Computed values

r²SCAN gives hexagonal BaRu<sub>2</sub>Al<sub>9</sub> (space group P6/mmm, no. 191) (remark: metallic, and in good metals electrons carry most of the heat) a bulk/shear modulus ratio of 1.98, a longitudinal sound velocity of 5.81 km s⁻¹, a transverse elastic wave velocity v<sub>t</sub> of 3.19 km s⁻¹, an average sound velocity of 3.56 km s⁻¹, a Debye temperature of 395 K and a theoretical minimum κ<sub>L</sub> of 0.94 W/(m·K). r²SCAN predicts that Sc4Pt7Si2 (space group Pbam) has a stiffness matrix element C<sub>11</sub> of 255 GPa, a stiffness matrix element C<sub>12</sub> of 122 GPa, a stiffness matrix element C<sub>13</sub> of 144 GPa, a stiffness matrix element C<sub>22</sub> of 253 GPa, a stiffness matrix element C<sub>23</sub> of 157 GPa and a stiffness matrix element C<sub>33</sub> of 248 GPa. r²SCAN predicts that rhombohedral Li<sub>4</sub>UPu<sub>3</sub>Se<sub>8</sub> (space group R-3m, no. 166) has a magnetic moment per atom of 1.12 μ_B/atom. r²SCAN gives orthorhombic SrMgCu (space group Immm, no. 71) an unscreened plasma frequency of 3.96 eV, a √⟨v_F²⟩ of 5.36 ×10⁵ m/s, a ρ·λ of 18.5 ×10⁻¹⁶ Ω m², a minimum plasma energy ħω_p of 3.16 eV, a maximum Drude plasma frequency of 4.95 eV and a ρλ along the most favorable axis of 12.7 ×10⁻¹⁶ Ω m².